Computed values

Task: estimate the rev-vdW-DF2//r2SCAN+rVV10 result for adsorbed atomic F on GaAs(110) with all top Ga sites OH-terminated and all top As sites H-terminated (one per site) (coverage 0.74 per nm²) (remark: not checked against measurements; a self-trapped state could be lower; the gap nearly closes, so it's sensitive to the cell and method; the surface is metastable, as it has a lower form; at best metastable, as a reacted form is lower in r2SCAN+rVV10; a bond of the surface opens).
Answer: energy of adsorption, negative when adsorption is favorable -3.49 eV and ΔE$_{ads}$ relative to ½ F$_2$(g) -2.31 eV

Q: What does vdW-DF2 give for Mo(NtBu)2(NMe2)2 adsorbed on bare Co(0001) (coverage 0.68 per nm², intact) (remark: the same calculation in r2SCAN+rVV10 missed its lab check; partly dissociated, with a bond stretched by over 18%)?
A: The energy of adsorption, negative when adsorption is favorable is -0.41 eV.

Q: What does HSE06-D3//r2SCAN+rVV10 give for SiHCl$_3$ on Si(111) terminated by one CH$_3$ group per surface Si atom (coverage 0.87 per nm², intact) (remark: not checked against measurements)?
A: The energy of adsorption, negative when adsorption is favorable is -0.36 eV.

Task: estimate the HSE06-D3//r2SCAN+rVV10 result for O2 adsorbed on chlorinated monoclinic HfO2(-111), with 2.3 terminal Cl and 6.9 bridging Cl per nm² (coverage 0.76 per nm², intact) (remark: not checked against measurements).
Answer: energy of adsorption, negative when adsorption is favorable -0.11 eV

Task: estimate the HSE06-D3//r2SCAN+rVV10 result for SiMe3Cl adsorbed on hydroxylated bixbyite Y2O3(111), with 3.1 bridging OH per nm² (coverage 0.52 per nm², intact) (remark: not checked against measurements; at best metastable, as a reacted form is lower in r2SCAN+rVV10).
Answer: energy of adsorption, negative when adsorption is favorable -0.90 eV

Task: estimate the vdW-DF2 result for pyridine on clean W(110) (coverage 0.88 per nm², intact) (remark: the same calculation in r2SCAN+rVV10 missed its lab check).
Answer: energy of adsorption, negative when adsorption is favorable -1.10 eV

Q: What does rev-vdW-DF2//r2SCAN+rVV10 give for SiH3(NEt2) adsorbed on α-quartz SiO2(0001) with 9.7 geminal silanols per nm² (coverage 0.70 per nm², intact) (remark: the same calculation in r2SCAN+rVV10 missed its lab check)?
A: The energy of adsorption, negative when adsorption is favorable is -0.65 eV.

Q: What does RPBE-D3//r2SCAN+rVV10 give for ZnEt2 adsorbed on bare anatase TiO2(101) (coverage 0.52 per nm², intact) (remark: not checked against measurements)?
A: The energy of adsorption, negative when adsorption is favorable is -0.74 eV.